Formula & Symmetry & Theory & Rigidity modulus [GPa] & Young modulus [GPa] \\
\hline
F12 Hg4 K3 & Im-3, No. 204 & r2SCAN+rVV10 & 14 & 40 \\